First-principles data

r²SCAN+rVV10 predicts that an Ir adatom on Pd(111) (remark: this method missed its lab check on barriers; the slab's magnetism may be an artefact) has a surface migration energy by the hopping mechanism, easiest direction of 0.120 eV.

DFT-PBEsol gives a Cr adatom on Al(100) (remark: the same calculation in r2SCAN+rVV10 missed its lab check on barriers) a surface migration energy by the hopping mechanism, easiest direction of 0.767 eV and an exchange diffusion barrier with a surface atom of 0.139 eV.

RPBE gives a single tungsten adatom on Ru(0001) whose surface layer is a quarter Cu (remark: not checked against measurements; the added element's arrangement is assumed) a surface migration energy by the hopping mechanism, easiest direction of 1.433 eV.

RPBE predicts that Ni/Ag(111) (single adatom, 1.5% biaxial tensile strain) (remark: not checked against measurements) has a surface migration energy by the hopping mechanism, easiest direction of 0.049 eV.

DFT-PBEsol gives a single cobalt adatom on Cu(111) whose surface layer is a quarter Ru (remark: not checked against measurements; the added element's arrangement is assumed) a surface migration energy by the hopping mechanism, easiest direction of 0.638 eV.

r²SCAN+rVV10 predicts that Pt adatom on Pt(111), ε_biax = +3% (remark: not checked against measurements; the slab's magnetism may be an artefact) has a surface migration energy by the hopping mechanism, easiest direction of 0.492 eV.

RPBE predicts that one Ag adatom on the Ta(110) surface biaxially compressed by 3% (remark: not checked against measurements) has a surface migration energy by the hopping mechanism, easiest direction of 0.221 eV.

r²SCAN+rVV10 gives Sn_1 on clean MgO(100) (remark: this method missed its lab check on barriers; a lower route may have been missed; assumes that the spin changes freely along the path) a surface migration energy by the hopping mechanism, easiest direction of 0.762 eV.